Calculated properties

Calculations on Ge substituting for Ga (site 2 of 2) in Ga3AlAs4 (Pmm2) (1 in 12) with DFT (PBEsol) yield a ΔE$_{sub}$ of 1.37 eV.
With DFT (PBE), we obtain for ZnCd$_{3}$O$_{4}$ (Pm-3m) a formation enthalpy of -1.01 eV per atom.
With DFT (PBEsol), we obtain for a neutral Ga vacancy in InGaN2 (R3m) (28-atom cell, from the pure elements) an E$_{form}$ of 7.11 eV.
Calculations on the (110) surface of YPtSb (F-43m) (6.9 Å film) with DFT (PBEsol) yield a mean nearest-neighbour distance of 2.749 angstrom, a slab thickness between the outermost nuclei of 4.888 angstrom and a shortest interatomic contact of 2.684 angstrom.
Calculations on the (11-20) surface of Cd$_{5}$S$_{4}$Te (R3m) (8.4 Å film) with DFT (PBEsol) yield a mean nearest-neighbour distance of 2.506 angstrom, a slab thickness between the outermost nuclei of 7.677 angstrom and a shortest interatomic contact of 2.458 angstrom.
Calculations on the (100) surface of HZO (Pmmn) (3.6 Å film) with PBE0@PBE yield a calculated lowest direct bandgap of 6.305 eV.
Calculations on the (001) surface of ReSi (P213) (7.1 Å film) with DFT (PBEsol) yield a surface energy γ of 2.71 J/m^2.
Calculations on the (010) surface of GST (Cm) (6.0 Å film) with hybrid DFT (HSE06) yield an electron affinity of 3.74 eV.
With DFT (PBE), we obtain for the (001) surface of tin disulfide (Fd-3m) (10.5 Å film) a surface energy γ of 0.29 J/m^2.
Calculations on the (010) surface of NiAuSn8 (C222) (22.8 Å film) with DFT (r2SCAN) yield a work function φ of 4.13 eV.
With WC, we obtain for the (110) surface of rock-salt YBi (Fm-3m) (8.8 Å film) a density of states N(E) averaged over approximately E$_{F}$ ± 0.2 eV of 0.299 states/eV per atom.
With DFT (PBE), we obtain for Cd substituting for Al in Ti4AlGeC2 (P-6m2) (under -1.2% of biaxial strain in the (0001) plane (on the ordered crystal's own axes), 1 in 4) a unit-cell edge length a of 3.041 angstrom, a cell parameter along the c axis of 13.57 angstrom, an average distance from the impurity site to the 12 nearest atoms of 2.990 angstrom and a ΔV$_{atom}$/V$_{atom}$ of 0.788 %.
With PBE+D3(BJ), we obtain for a neutral I-on-Ti antisite in FeOCl-type TiNI (24-atom simulation cell) a mean outward displacement of first-shell atoms from the defect site of -0.019 angstrom and a largest displacement of a host atom of 0.382 angstrom.
Calculations on In$_{6}$Ga$_{2}$BAl$_{3}$Sb$_{12}$ (P1) with DFT (PBE) yield a calculated band gap of 0.00 eV.
With DFT (PBE), we obtain for a P-for-B substitution (P$_{B}$) in AlB2-type tantalum diboride (P6/mmm) (under +0.75% of biaxial strain in the (0001) plane, 25% P) a cell parameter along the c axis of 4.202 angstrom, an average distance from the impurity site to the 3 nearest atoms of 1.981 angstrom and a ΔV$_{atom}$/V$_{atom}$ of 24.99 %.
Calculations on the (111) surface of indium (Im-3m) (6.6 Å film) with DFT (r2SCAN) (remark: doubtful: it includes the strain energy of another functional's geometry) yield a surface energy γ of 0.36 J/m^2. In experiments on In (I4/mmm), the mean surface energy is 0.63 J/m² (generally measured just below the melting point).
With DFT (PBEsol), we obtain for neutral antisite Fe on the La sublattice (Fe$_{La}$) in La$_{2}$FeAlO$_{6}$ (R-3) (40-atom cell) (remark: not the ground state; doubtful: the moment doesn't fit the electron count, so bands are partly filled on this k-mesh) a calculated width of the largest electronic gap close to E$_{F}$ of 0.491 eV and a calculated ε(lowest unoccupied) − ε(highest occupied) of 0.000 eV.
Calculations on the (110) surface of bronze-phase titanium dioxide (10.6 Å film) with hybrid DFT (HSE06) yield an electron affinity of 3.89 eV. Experimentally, TiO2 (phase not stated) has an electron affinity of 4.8 eV (single crystal, (110) face, derived from measured work function minus bulk Fermi level depth, UPS and conductivity).
Calculations on a neutral As-site vacancy (V$_{As}$) (next to 2 Ga and 2 In) in InGa$_{2}$AlAs$_{4}$ (P-4m2) (64-atom cell, from the pure elements) with PET-OMat-S (machine-learned potential) yield an E$_{form}$ of 2.09 eV.
With DFT-LDA, we obtain for a Ga-for-Si substitution (Ga$_{Si}$) (site 2 of 4) in Si$_{6}$C$_{5}$Ge (Pmm2) (16.7% Ga) a density of states N(E) averaged over approximately E$_{F}$ ± 0.4 eV of 0.204 states/eV per atom.
With optB86b-vdW, we obtain for a Sn-for-As substitution (Sn$_{As}$) in gallium arsenide (I-4m2) (under -3% of biaxial strain in the (001) plane, 1 in 16) (remark: doubtful: it includes the strain energy of another functional's geometry) a ΔE$_{sub}$ of 1.56 eV.
With HSE06@PBE, we obtain for the (010) surface of BaNCSCl (P2$_{1}$/m) (9.3 Å film) an ionization energy of 6.42 eV.
With DFT (PBEsol), we obtain for a neutral Ru vacancy (V$_{Ru}$) in hcp ruthenium (36-atom cell) a density of states N(E) averaged over approximately E$_{F}$ ± 0.4 eV of 0.849 states/eV per atom.
Calculations on neutral antisite S on the Sb sublattice (S$_{Sb}$) in Tl$_{3}$SbS$_{3}$ (R3m) (28-atom cell, from the pure elements) with PET-OMat-S (machine-learned potential) yield an E$_{form}$ of 1.59 eV.